DFT results

TiBr3, nanosheet, under an in-plane biaxial strain of -0.75% by HSE06 -> net magnetization 0.2 Bohr magnetons per atom
Sr2NiMoO6 (I4/m) by PBE0 (remark: not the ground state) -> net magnetization 0.2 Bohr magnetons per atom
Sr2NiGaO5 (Ima2) by r2SCAN -> net magnetization 0.1 Bohr magnetons per atom
Fe3Co4Ni (Amm2) by PBEsol -> net magnetization 1.8 Bohr magnetons per atom
GdFePt (Imma), -1.2% biaxial strain in the (001) plane by PBE -> net magnetization 3.1 Bohr magnetons per atom
rhombohedral BiFeO3 (R3c), at 10 GPa by WC -> net magnetization 0.0 Bohr magnetons per atom; vs experiment: BiFeO3 (perovskite): saturation moment per atom 0.01 μB (in a saturating field, 5 K, weak ferromagnetism of canted antiferromagnet, epitaxial film, SQUID magnetometry)
LiCrNbO4 (P4322) by HSE03 -> net magnetization 0.6 Bohr magnetons per atom
Rb2VPAs (Immm), at p = 4.5 GPa by LDA -> net magnetization 0.4 Bohr magnetons per atom
FeAg (P4/mmm) by PBEsol -> net magnetization 1.4 Bohr magnetons per atom
MnCoPtPd (Pmm2) by PBE -> net magnetization 0.0 Bohr magnetons per atom
MgNiO2 (Fd-3m) by PW91 -> net magnetization 0.5 Bohr magnetons per atom
Cs2Li2CrO4 (P-1) by r2SCAN -> net magnetization 0.2 Bohr magnetons per atom
CsK2CrF6 (Fm-3m) by PBE+U -> net magnetization 0.3 Bohr magnetons per atom
NiAs-type CrTe, applied [11-20]–[0001] shear of +1.5% by PBEsol -> net magnetization 1.9 Bohr magnetons per atom; vs experiment: unstrained CrTe (P63/mmc): saturation moment per atom 1.25 μB (0 K)
Ti11VO24 (Pmm2) by PBE -> net magnetization 0.0 Bohr magnetons per atom
Bi2FeAlO6 (Pmm2) by r2SCAN+rVV10 (remark: not the ground state) -> net magnetization 0.5 Bohr magnetons per atom